Simulation summary

| compound | space group | case | method | result |
|---|---|---|---|---|
| Sr2Au3Ga4Ge | P-4m2 | - | r2SCAN | permittivity at 633 nm (ε1) -11; permittivity at 633 nm (ε2) 17 |
| HfTi2Ni2Pd2As4 | Pm | - | r2SCAN | volume 16.0 Å³ per atom |
| Rb2BaSnSe4 | I-42m | - | r2SCAN+rVV10 | quadrupole coupling size (Ba) 79.6 MHz; highest NQR line (Ba) 39.8 MHz; field gradient Vzz (Sn) -0.55 ×10²¹ V/m²; field gradient's asymmetry (Sn) 0.00; field gradient Vzz (Se) 34.5 ×10²¹ V/m²; field gradient's asymmetry (Se) 0.12 |
| ZrCu6Ga6 | Immm | - | r2SCAN | field gradient Vzz (Zr) 1.70 ×10²¹ V/m²; field gradient's asymmetry (Zr) 0.69; quadrupole coupling size (Zr) 7.23 MHz; highest NQR line (Zr) 2.01 MHz |
| RbTcF6 | R-3m | - | r2SCAN shifted to the HSE06 gap | refractive index at 589 nm (across c) 2.12; refractive index at 589 nm (along c) 2.01 |
| Ti4GaSnC2 | P-6m2 | 119Sn Mössbauer spectrum | r2SCAN | isomer shift against CaSnO3 or SnO2 (Sn) 2.04 mm/s; quadrupole splitting (Sn) 2.47 mm/s; field gradient Vzz (Sn) -29.8 ×10²¹ V/m²; field gradient's asymmetry (Sn) 0.00 |
| Li2NiMn3O8 | P4332 | - | r2SCAN+U | bulk over shear modulus 1.85; longitudinal sound speed 7.31 km/s; transverse sound speed 4.09 km/s; mean sound speed 4.56 km/s; Debye temperature 635 K; minimum lattice thermal conductivity 1.9 W/(m K) |
| MnGa2Se2S2 | P1 | - | r2SCAN shifted to the HSE06 gap | refractive index at 589 nm (at 31° from c) 2.52; refractive index at 589 nm (at 39° from b) 2.55; refractive index at 589 nm (at 51° from b) 2.56 |
| ordered K1.5Na0.5ZrTe3 | C2/m | - | r2SCAN+rVV10 | gap slope with pressure -79.1 meV/GPa; calculated gap slope with log volume 2.30 eV; calculated least direct gap slope with log volume 0.32 eV; hydrostatic bulk modulus 29.1 GPa |
| Sr2BeO3 | Cmce | - | r2SCAN | calculated band gap 4.50 eV |
| La5PtZn2 | Pbam | - | r2SCAN | plasma frequency 2.19 eV; rms Fermi velocity 2.44 ×10⁵ m/s; resistivity times mean free path 26.4 ×10⁻¹⁶ Ω m²; lowest plasma frequency 2.09 eV; highest plasma frequency 2.29 eV; resistivity times mean free path along best axis 23.9 ×10⁻¹⁶ Ω m² |
| CaGeWO6 | P-31c | - | r2SCAN | electron density of states mass 2.3 m_e; effective density of conduction states at 300 K 9e+19 per cm³; distance to the next conduction band 0.00 eV; hole mass 4.8 m_e; hole density of states mass 13 m_e; effective density of valence states at 300 K 1.2e+21 per cm³ |